Computed values

A (11-20)-oriented surface of rubidium gold telluride RbAuTe (space group P6_3/mmc) (7.0 Å film) was studied in PET-OMat-S (machine-learned potential), where its surface formation energy equals 0.13 J/m². Within DFT (r2SCAN), ZrPtGa (space group P63/mmc) is found to have a D(E) averaged from about 0.4 eV below to about 0.4 eV above E_F of 0.565 states/eV per atom. A (010)-oriented surface of Ti-Nb-Ni compound TiNbNi (space group Ima2) (6.1 Å film) was studied in DFT (PBEsol), where its vacuum work function equals 3.65 eV. Within DFT (r2SCAN), a neutral Te-site vacancy in lanthanum copper oxytelluride (LaCuOTe) (space group P4/nmm) (32-atom cell) is found to have a mean radial shift ⟨Δr⟩ of the defect's first neighbours (negative if inward) of -0.438 Å and a largest displacement of a host atom of 0.439 Å. A P substitutional on O (next to 3 Mg and 1 Zn) in ordered Mg0.5Zn0.5O (space group Pmc2_1) (1 in 16) was studied in SevenNet-0 (machine-learned potential), where its energy of substitution equals 6.12 eV. A Be substitutional on B (site 3 of 4) in Ga2B4As3Sb3 (space group P3m1) (1 in 12) was studied in hybrid DFT (HSE06) (remark: doubtful: it includes the strain energy of another functional's geometry), where its energy of substitution equals 0.10 eV. Within HSE12s, the (110) surface of C49 TiSi2 (space group Cmcm) (13.6 Å film) (remark: doubtful: it includes the strain energy of another functional's geometry) is found to have a surface formation energy of 2.06 J/m². La4PtSeTeS (space group Imma) was studied in DFT (PBEsol), where its enthalpy of formation equals -1.62 eV atom⁻¹. Within PET-MAD-S 1.6 (machine-learned potential), a neutral interstitial H atom in Ba-Pt-Bi compound BaPtBi (space group P-6m2) (24-atom cell, from the pure elements) is found to have a defect formation energy of -0.10 eV. A (010)-oriented surface of Mn-Co-Ga compound Mn6Co5Ga (space group Cmmm) (12.0 Å film) was studied in DFT (PBEsol), where its net spin moment equals 1.95 Bohr magnetons per atom. Ga substituting for Zn in MgZn2CrN4 (space group Pmn21) (1 in 8) was studied in mBEEF, where its net spin magnetic moment per cell equals 1 μ_B and its largest local magnetic moment (spin contribution) equals 0.826 μ_B. A (11-20)-oriented surface of ordered BaZnSi0.5Sn0.5 (space group P-6m2) (9.0 Å film) was studied in DFT (LDA), where its conduction band minimum below the vacuum level equals 2.64 eV. Within DFT (LDA), N substituting for O (4-fold site) in Y6BiO12 (space group R-3) (8.33% N) is found to have a D(E) averaged from about 0.4 eV below to about 0.4 eV above E_F of 0.051 states/eV per atom. the Ti-Cu-Ag compound Ti4Cu5Ag (space group Cmmm) was studied in hybrid DFT (HSE06), where its enthalpy of formation equals 0.00 eV atom⁻¹. A (11-20)-oriented surface of Ti-Ni-Al compound TiNiAl2 (space group P3m1) (7.0 Å film) was studied in DFT (PBEsol), where its vacuum work function equals 3.74 eV. A neutral Ru-site vacancy (site 2 of 2) in lead tin ruthenium oxide PbSnRu2O6 (space group R3) (30-atom cell, from the pure elements) was studied in DFT (r2SCAN) (remark: doubtful: a reported test of magnetic order or of stability may not show what is said of it), where its defect formation energy equals -0.41 eV. Within DFT (r2SCAN), a Ge substitutional on Cu in wurtz-stannite Cu2CdSiS4 (1 in 8) is found to have a lattice parameter a of 7.569 Å, a b of 6.589 Å, a cell length c of 6.314 Å, an average bond length at the dopant site (4 nearest neighbors) of 2.642 Å and a volume change per atom of 2.979 %. the rubidium sodium arsenide Rb2NaAs (space group P6_3/mmc) was studied in DFT (r2SCAN), where its enthalpy of formation equals -0.47 eV atom⁻¹. Within DFT (PBEsol), an Ag substitutional on Ni (site 1 of 5) in V-Ni-Ga compound VNi14Ga (space group P4/mmm) (1 in 28) is found to have an energy of substitution of 0.89 eV. Within DFT (PBEsol), a neutral Ca-site vacancy in calcium copper fluoride CaCuF6 (space group R-3) (32-atom cell, from the pure elements) is found to have a defect formation energy of 12.66 eV. Within DFT (r2SCAN), the scandium cobalt ruthenium carbide Sc4CoRu3C8 (space group I-42m) is found to have an atomic volume of 11.2 Å³/atom. Within PBE0@PBE, Zr3HfO8 (space group Pmm2) is found to have a calculated largest energy gap near the Fermi level of 6.877 eV and a calculated electronic gap between occupied and empty levels of 6.877 eV. Within DFT (PBEsol), Cs2PbCl2At2 (space group I4/mmm) (remark: without LO-TO splitting) is found to have a top zone-centre optical mode of 132 cm-1. A (11-20)-oriented surface of scandium oxide Sc3O (space group P6_322) (8.4 Å film) was studied in hybrid DFT (HSE06), where its vacuum work function equals 2.93 eV.